DFT results

With GGA-PBE, we obtain for InGaAlAs$_{3}$ (indium gallium aluminum arsenide) (P3m1) (remark: doubtful) an isotropic shear modulus μ (Hill approximation) of 30.00 GPa, an E$_{Hill}$ of 76.43 GPa, a C11 of 98.79 GPa, a C12 of 41.70 GPa, a C13 of 27.74 GPa and a C33 of 114.4 GPa. With GGA-PBE, we obtain for L12 Pt$_{3}$In an isotropic shear modulus μ (Hill approximation) of 64.65 GPa, an E$_{Hill}$ of 174.9 GPa, a C11 of 257.7 GPa, a C12 of 167.3 GPa, a C44 of 82.16 GPa and a ħω_p (directional average) of 4.767 eV. With GGA-PBEsol, we obtain for YAlN$_{2}$ (yttrium aluminum nitride) (P3m1) an isotropic shear modulus μ (Hill approximation) of 42.56 GPa, an E$_{Hill}$ of 115.8 GPa, a C11 of 200.0 GPa, a C12 of 92.71 GPa and a C13 of 113.8 GPa. With PW91, we obtain for FeSi-type osmium monosilicide (P2$_{1}$3) an isotropic shear modulus μ (Hill approximation) of 81.29 GPa, an E$_{Hill}$ of 215.2 GPa, a C11 of 247.7 GPa, a C12 of 181.2 GPa and a C44 of 145.5 GPa. With GGA-PBEsol, we obtain for K$_{2}$MgO$_{2}$ (potassium magnesium oxide) (Immm) an isotropic shear modulus μ (Hill approximation) of 12.56 GPa, an E$_{Hill}$ of 34.37 GPa, a Hill-averaged Poisson ratio of 0.368, an aggregate compressional wave velocity V$_{P}$ of 4.916 km s⁻¹ and a v$_{t}$ (polycrystal) of 2.245 km s⁻¹. With PET-OMAD-S (machine-learned potential), we obtain for Ga3P2Sb (P3m1) (on the lattice of In3P2Sb) an isotropic shear modulus μ (Hill approximation) of 27.40 GPa, an E$_{Hill}$ of 56.23 GPa, a C11 of 54.97 GPa, a C12 of 3.61 GPa, a C13 of -0.63 GPa and a C33 of 63.42 GPa. With PET-MAD-S 1.6 (machine-learned potential), we obtain for Nb$_{2}$HfN$_{3}$ (niobium hafnium nitride) (C2/m) an isotropic shear modulus μ (Hill approximation) of 117.6 GPa, an E$_{Hill}$ of 304.7 GPa, a Hill-averaged Poisson ratio of 0.295, an aggregate compressional wave velocity V$_{P}$ of 6.315 km s⁻¹, a v$_{t}$ (polycrystal) of 3.402 km s⁻¹ and an elastic Debye temperature θ$_{D}$ of 507.4 K. With PET-MAD-S 1.6 (machine-learned potential), we obtain for ZnHgTe$_{2}$ (zinc mercury telluride) (P3m1) an isotropic shear modulus μ (Hill approximation) of 13.93 GPa, an E$_{Hill}$ of 37.65 GPa, a C11 of 61.41 GPa, a C12 of 33.01 GPa, a C13 of 26.96 GPa and a C33 of 84.94 GPa. With PET-MAD-S 1.6 (machine-learned potential), we obtain for ZrCd3 (Pm-3m) an isotropic shear modulus μ (Hill approximation) of 21.40 GPa, an E$_{Hill}$ of 58.39 GPa, a C11 of 78.90 GPa, a C12 of 67.86 GPa, a C44 of 48.05 GPa and a Hill-averaged Poisson ratio of 0.364. Calculations on Cs2CuBiCl6 (P4/mmm) with PET-MAD-S 1.6 (machine-learned potential) yield an isotropic shear modulus μ (Hill approximation) of 12.64 GPa, an E$_{Hill}$ of 33.28 GPa, a C11 of 58.17 GPa, a C12 of 17.52 GPa, a C13 of 20.87 GPa and a C33 of 40.08 GPa. With SevenNet-0 (machine-learned potential), we obtain for Sc3GaN4 (P4/mmm) an isotropic shear modulus μ (Hill approximation) of 124.8 GPa, an E$_{Hill}$ of 316.1 GPa, a C11 of 406.1 GPa, a C12 of 143.6 GPa, a C13 of 142.0 GPa and a C33 of 366.1 GPa. With WC, we obtain for Ca$_{3}$PbO (calcium lead oxide) (Pm$\bar{3}$m) (on the lattice of Ba3PbO) (remark: doubtful) an isotropic shear modulus μ (Hill approximation) of 11.72 GPa, an E$_{Hill}$ of 20.80 GPa, a C11 of 10.82 GPa, a C12 of 3.08 GPa, a C44 of 23.54 GPa and a Hill-averaged Poisson ratio of -0.113. With MACE-MPA-0 (machine-learned potential), we obtain for CoAgSi2 (Pmn21) an isotropic shear modulus μ (Hill approximation) of 28.19 GPa and an E$_{Hill}$ of 77.10 GPa. Calculations on ZnO (F-43m) with PET-MAD-S 1.6 (machine-learned potential) yield an isotropic shear modulus μ (Hill approximation) of 39.08 GPa, an E$_{Hill}$ of 107.7 GPa, a C11 of 170.4 GPa, a C12 of 135.3 GPa and a C44 of 66.24 GPa. As measured, ZnO (P63mc) has a shear modulus of 46 GPa (polycrystal, 298 K) and a Young's modulus of 123 GPa (298 K, isotropic average from single-crystal elastic constants). Calculations on AgAlSb4O12 (P2/m) with SevenNet-l3i5 (machine-learned potential) yield an isotropic shear modulus μ (Hill approximation) of 45.17 GPa and an E$_{Hill}$ of 121.0 GPa. Calculations on BaSrTiSnO6 (F-43m) with MACE-MPA-0 (machine-learned potential) yield an isotropic shear modulus μ (Hill approximation) of 93.86 GPa, an E$_{Hill}$ of 233.1 GPa, a C11 of 272.7 GPa, a C12 of 89.29 GPa and a C44 of 95.34 GPa.